Calculated properties

transition-state theory on rev-vdW-DF2//r2SCAN+rVV10 predicts that the etch step (*Ge)2(*GeI)GeI + HF(g) → (*Ge)2GeIF + *GeHI (HF breaking the Ge-Ge dimer bond) on I-terminated Ge(100)-(2×1), one I per dimer atom (1.28 nm^2 surface supercell) (remark: r2SCAN+rVV10 missed its lab check on barriers; a lower path may exist) has a log10 of the gas-surface reaction rate per open site in s⁻¹ at 1 Torr and 25 °C, gas phase as the initial state of -27.1, a log10 of the gas-surface reaction rate per open site in s⁻¹ at 1 Torr and 250 °C, gas phase as the initial state of -14.2, a log10 of the gas-surface reaction rate per open site in s⁻¹ at 1 Torr and 600 °C, gas phase as the initial state of -7.2, a log10 of the surface reaction rate constant in s⁻¹ at 25 °C, from the adsorbed state of -21.5 and a log10 of the surface reaction rate constant in s⁻¹ at 250 °C, from the adsorbed state of -7.5. transition-state theory on r2SCAN+rVV10 predicts that the etch step Br2(g) → Br (on a further Si) + Br (on a further Si), with the surface's Si-Si parted, and Si-H formed (the first reaction of Br2 near the Ge-Si back bond of (*Si)GeBr3) on (111) surface of silicon with every outermost atom terminated by a single hydrogen atom (supercell cross-section 1.15 nm²) (remark: this method missed its lab check on barriers; another bond may react more easily) has a log10 of the elementary-step rate per free surface site in s⁻¹ from the gas at p = 1 Torr and T = 25 °C of -6.1, a log10 of the elementary-step rate per free surface site in s⁻¹ from the gas at p = 1 Torr and T = 250 °C of -2.7, a log10 of the elementary-step rate per free surface site in s⁻¹ from the gas at p = 1 Torr and T = 600 °C of -0.8, a log10 k (k in s⁻¹, reaction from the adsorbed state, 25 °C) of -1.7, a log10 k (k in s⁻¹, reaction from the adsorbed state, 250 °C) of 4.1 and a log10 k (k in s⁻¹, reaction from the adsorbed state, 600 °C) of 7.2. transition-state theory on rev-vdW-DF2//r2SCAN+rVV10 gives the ligand transfer F* + SiBr4 → Br* + SiFBr3, which hands Br to a top Al atom (originally bonded to 2 O and 2 F) on amorphous Al2O3 film surface carrying 7.2 fluorine atoms per nm² (1.11 nm^2 surface supercell) (remark: r2SCAN+rVV10 missed its lab check on barriers; one patch of a glass that a learned potential made; the surface is metastable, as it has a lower form) a log10 of the gas-surface reaction rate per open site in s⁻¹ at 1 Torr and 150 °C, gas phase as the initial state of -2.4, a log10 of the gas-surface reaction rate per open site in s⁻¹ at 1 Torr and 250 °C, gas phase as the initial state of -1.9, a log10 of the gas-surface reaction rate per open site in s⁻¹ at 1 Torr and 350 °C, gas phase as the initial state of -1.5, a log10 of the surface reaction rate constant in s⁻¹ at 150 °C, from the adsorbed state of 3.7, a log10 of the surface reaction rate constant in s⁻¹ at 250 °C, from the adsorbed state of 5.2 and a log10 of the surface reaction rate constant in s⁻¹ at 350 °C, from the adsorbed state of 6.3. transition-state theory on RPBE//r2SCAN+rVV10 gives the reaction O-Cu(acac)* + N2H4 → O-Cu(NHNH2)* + Hacac (co-reactant's ligand exchange; following O-H* + Cu(acac)2 → O-Cu(acac)* + Hacac; the grafted Cu is bonded to one O of the surface) on hydroxylated α-cristobalite SiO2(101) with 4.9 single silanols per nm² (periodic surface cell, 1.63 nm²) (remark: r2SCAN+rVV10 missed its lab check on barriers) a common logarithm of the barrier-crossing frequency per free site, in s⁻¹, from the gas at 1 Torr and 300 °C of -4.2, a common logarithm of the barrier-crossing frequency per free site, in s⁻¹, from the gas at 1 Torr and 400 °C of -3.3, a log10 of the surface reaction rate constant in s⁻¹, starting from the adsorbed state, at 100 °C of -2.2, a log10 of the surface reaction rate constant in s⁻¹, starting from the adsorbed state, at 200 °C of 1.0, a log10 of the surface reaction rate constant in s⁻¹, starting from the adsorbed state, at 300 °C of 3.1 and a log10 of the surface reaction rate constant in s⁻¹, starting from the adsorbed state, at 400 °C of 4.6.